Computed values

Crystal & Space group & System & Functional & Remark & Result \\
\hline
Nb$_{2}$Pt$_{3}$S$_{6}$Se$_{4}$ & No. 156 & neutral Pt on the S site (Pt$_{S}$) (site 3 of 6), 45-atom cell, chemical potentials of the pure elements & SevenNet-0 (machine-learned potential) & doubtful: it includes the strain energy of another functional's geometry & formation enthalpy 0.76 eV \\
Sc4Pt2AgZn & R-3m & (11-20) surface, 9.3 Å film & HSE06 & - & work function Φ 3.73 eV \\
Ru$_{2}$Ni$_{3}$Pt$_{5}$Pd$_{2}$ & No. 44 & - & HSE12 & - & magnetization M 0.79 μB/atom \\
LaAg$_{3}$In$_{2}$ (10$\bar{1}$0) surface & No. 194 & film thickness 12.4 Å & HSE06 & - & computed band gap 0.00 eV \\
Sr$_{3}$VSi$_{2}$O$_{8}$ & No. 164 & neutral Si vacancy (Vac$_{Si}$), 42-atom cell, chemical potentials of the pure elements & BEEF-vdW & doubtful: it includes the strain energy of another functional's geometry & formation enthalpy 3.98 eV \\
KMgSbCl$_{6}$ & No. 149 & - & r2SCAN+D3(BJ) & doubtful & harmonic average of the effective mass of holes over crystal directions 5.114 m_e \\
PdAg3 & P63/mmc & neutral Pd vacancy, 24-atom cell, Pd-rich & PET-MAD-S 1.6 (machine-learned potential) & - & formation enthalpy 1.03 eV \\
SrLa$_{2}$S$_{2}$F$_{4}$ (100) surface & No. 139 & film thickness 8.0 Å & HISS & - & ionization potential (IP) 5.88 eV \\
TaMnCo$_{2}$ & No. 225 & - & r2SCAN & - & average volume per atom 13.2 A^3/atom \\
RuPtNi2Si8 & P-1 & neutral Ni vacancy, 36-atom cell & optB86b-vdW & - & density of electronic states g(E) within roughly 0.4 eV on either side of the Fermi level 0.293 states/eV per atom \\
CaCu$_{3}$S$_{3}$ & No. 148 & Sr substituting for Ca (Sr$_{Ca}$), substituted fraction x = 1/8 & r2SCAN+SOC & doubtful: it includes the strain energy of another functional's geometry & energy of substitution 0.12 eV \\
SrWO4 & P2/c & (010) surface, 17.3 Å film & PBEsol & - & ionization potential (IP) 6.94 eV \\
TiTaAl$_{2}$C$_{4}$ (010) surface & No. 12 & film thickness 6.2 Å & r2SCAN & - & surface energy σ 2.74 J/m² \\
Ir$_{3}$Cu & No. 123 & Rh substituting for Ir (Rh$_{Ir}$) (next to 12 Ir), doped with 8.33% rhodium & HSE06 & - & density of electronic states g(E) within roughly 0.4 eV on either side of the Fermi level 0.609 states/eV per atom \\
Ni$_{3}$Ge (100) surface & No. 139 & film thickness 3.6 Å & HSE06 & doubtful & density of electronic states g(E) within roughly 0.2 eV on either side of the Fermi level 0.591 states/eV per atom \\
PtSnNb$_{2}$S$_{8}$ & - & sheet & mBEEF & - & density of electronic states g(E) within roughly 0.4 eV on either side of the Fermi level 0.307 states/eV per atom \\
TiMo3S4Se4 & P3m1 & Br substituting for S (site 1 of 4), 1 in 16 & rVV10 & - & density of electronic states g(E) within roughly 0.4 eV on either side of the Fermi level 0.312 states/eV per atom \\
WMo$_{3}$Ru$_{4}$ (11$\bar{2}$0) surface & No. 187 & film thickness 6.9 Å & vdW-DF3-opt1 & doubtful & density of electronic states g(E) within roughly 0.2 eV on either side of the Fermi level 1.176 states/eV per atom \\
LaPtNi3Pd & Imma & - & MACE-MPA-0 (machine-learned potential) & - & average volume per atom 16.3 A^3/atom \\
Ga$_{7}$AlP$_{2}$As$_{6}$ & No. 160 & Fe substituting for Ga (Fe$_{Ga}$) (site 6 of 7), substituted fraction x = 1/21 & r2SCAN & - & net spin magnetization integrated over the cell 5 μ_B; maximum local spin moment 3.601 μ_B \\
ScRhNiZn & No. 216 & neutral Sc on the Zn site (Sc$_{Zn}$), 32-atom cell, chemical potentials of the pure elements & HSE06 & doubtful: it includes the strain energy of another functional's geometry & formation enthalpy -0.11 eV \\
ScAlV$_{2}$O$_{8}$ & No. 119 & - & PET-OMAD-S (machine-learned potential) & - & maximum zone-centre vibrational frequency of the computational cell 974.4 cm⁻¹ \\
ZrNbSb & No. 62 & - & optB88-vdW & - & density of electronic states g(E) within roughly 0.4 eV on either side of the Fermi level 0.506 states/eV per atom \\
ZrPt$_{6}$Ag & No. 123 & Zn substituting for Pt (Zn$_{Pt}$) (next to 4 Ag and 8 Pt), doped with 8.33% zinc & WC & - & density of electronic states g(E) within roughly 0.4 eV on either side of the Fermi level 0.645 states/eV per atom \\
Cd3Zn2S2Te3 & R3m & (11-20) surface, 6.4 Å film & HSE12s & doubtful: it includes the strain energy of another functional's geometry & surface energy σ 0.23 J/m² \\
TiMnRuSn & No. 216 & - & PBEsol & - & lowest zone-center optical phonon frequency (negative if imaginary) 212.4 cm⁻¹ \\
Zr$_{6}$IrSn$_{2}$ & No. 189 & Ga substituting for Sn (Ga$_{Sn}$), substituted fraction x = 1/6 & r2SCAN+SOC & - & density of electronic states g(E) within roughly 0.4 eV on either side of the Fermi level 0.926 states/eV per atom \\
MoSi2-type Au$_{2}$Al & No. 139 & Cr substituting for Al (Cr$_{Al}$), substituted fraction x = 1/9 & PBEsol & - & density of electronic states g(E) within roughly 0.4 eV on either side of the Fermi level 0.288 states/eV per atom; spin polarization near the Fermi level 16.49 %; net spin magnetization integrated over the cell 3.005 μ_B; maximum local spin moment 3.177 μ_B \\
Ni$_{2}$AuAgSn$_{4}$ & No. 12 & - & BEEF-vdW & - & formation energy -0.13 eV per atom \\
Ag$_{2}$CdSiSSe$_{3}$ (010) surface & No. 8 & film thickness 12.2 Å & PET-OMat-S (machine-learned potential) & - & surface energy σ 0.30 J/m² \\
TiCu$_{3}$Al$_{2}$ & No. 194 & neutral Ti vacancy (V$_{Ti}$), 48-atom cell, chemical potentials of the pure elements & PBEsol & - & formation enthalpy 2.52 eV \\
InAl5P2Bi4 & P1 & - & MACE-MPA-0 (machine-learned potential) & - & average volume per atom 29.1 A^3/atom \\